First-principles data

Mg2ZrIr3 (space group Cmmm), (110) surface
functional: DFT (r2SCAN)
vacuum work function: 3.99 eV

ScAlCO (space group R-3m), (01-12) surface
functional: HSE06, as a correction to r²SCAN+rVV10
remark: about 1.2 eV less on a face of like energy
ionization energy (HSE06): 3.53 eV
electron affinity χ of the lowest-energy surface calculated with HSE06: 2.35 eV

Y2ScN3 (space group P-3m1), interstitial Na
functional: a hydrogen-like model (on r²SCAN's band mass)
remark: a hydrogen-like estimate
donor level below the CBM: 0.00 eV
distance of the deepest charge transition level from the closer band edge: 0.00 eV

D1a WNi4
functional: DFT (r2SCAN)
heat of formation: -0.06 eV per atom

Li2NiSnO4 (space group P2/m)
functional: hybrid DFT (HSE06)
heat of formation: -1.79 eV per atom

Bi2O2Te (bismuth oxytelluride) (space group I4/mmm), Ag_{i} center
functional: a hydrogen-like model (on r²SCAN's band mass)
remark: a hydrogen-like estimate
donor level below the CBM: 0.00 eV
distance of the deepest charge transition level from the closer band edge: 0.00 eV

ordered Cu2Te0.5Se2.5 (space group Pmmn), (011) surface
functional: DFT (r2SCAN)
γ_surf: 0.29 J/m²

Sc7Ge2Te2 (space group Imm2)
functional: r²SCAN+rVV10
net magnetic moment μ: 0.00 μB per atom

Rb4CaBr6 (space group R-3c)
functional: DFT (r2SCAN)
net magnetic moment μ: 0.00 μB per atom

Bi2(SeO3)2(SeO4) (space group C2/c), (31-1) surface
functional: DFT (r2SCAN)
γ_surf: 0.31 J/m²

Sc4V23PtGe24 (space group C2)
functional: DFT (r2SCAN)
rigidity modulus: 99 GPa
Young's modulus: 241 GPa

Ca7Ge3N2 (space group Cmmm)
functional: DFT (r2SCAN)
V/N: 22.2 Å^3/atom

YCuGa (space group Pnma)
functional: DFT (r2SCAN)
K_0: 87 GPa

Ti5Bi (space group P21/m)
functional: r²SCAN+rVV10
theoretical density: 6.77 g/cm3
energy above the lowest-energy combination of other phases: 7 meV per atom
atomisation energy per atom: 4.65 eV per atom
DOS at E_F: 0.66 per eV per atom

VNiSi (space group Pnma), (210) surface
functional: DFT (r2SCAN)
γ_surf: 2.23 J/m²

Ruddlesden–Popper Ba3Zr2O7, Ni_{i} center
functional: DFT (r2SCAN)
E_b of one added Ni atom: -3.20 eV
excess volume of the cell with one added Ni atom over the pristine cell: 9.4 Å^3
Ni-induced change in net cell magnetic moment (one atom added): 0.00 Bohr magnetons

pyrochlore Y2Ge2O7 (space group Fd-3m)
functional: hybrid DFT (HSE06)
calculated energy band gap: 5.14 eV

RhBO3 (space group R-3c)
functional: a search for surface states (r²SCAN)
calculated intrusion of empty surface bands into the bulk gap: 0.47 eV
calculated energy by which filled surface states extend into the bandgap: 0.27 eV
calculated total in-gap energy width of surface states: 0.74 eV

Ni7VO16 (space group P-3m1)
functional: r²SCAN+U+rVV10
heat of formation: -0.85 eV per atom

Ta6MnAl6 (space group R-3m), neutral Ta vacancy, Ta-rich
functional: DFT (r2SCAN)
defect formation enthalpy ΔH_f: 2.68 eV

MgV2O5 (space group Cmcm), start: r²SCAN
functional: spin-polarised G₀W₀@r²SCAN
r²SCAN-based G₀W₀ offset of the lowest unoccupied d level above the conduction band edge: 0.00 eV

CuRhSnS4 (space group Imma)
functional: hybrid DFT (HSE06)
net magnetic moment μ: 0.00 μB per atom

Ag2MgGeSe4 (space group I-4)
functional: hybrid DFT (HSE06)
net magnetic moment μ: 0.00 μB per atom

CuZn2GaTe4 (space group I-42m)
functional: hybrid DFT (HSE06)
calculated smallest direct band-gap energy E_g,dir: 1.70 eV
calculated band gap with SOC: 1.44 eV